Simulation summary

Nb3Ti5N8 [P-1, #2] by PBEsol → density of states within about 0.4 eV of the Fermi level 0.441 states/eV per atom
AlIrZrMg [F-43m, #216], (110) face, 6.8 Å film by HSEsol → work function 3.85 eV
Ag2Cu3 [R-3m], (0001) surface, 10.7 Å film by HSE06 → work function 4.43 eV
Fe10Cr3V [Amm2, #38] by PBEsol → density 8.228 g/cm³, mean distance to the nearest neighbour 2.412 Å, lattice constant a 3.995 Å, lattice constant b 3.995 Å, lattice constant c 19.36 Å, mean distance from Cr to its 8 nearest neighbours 2.432 Å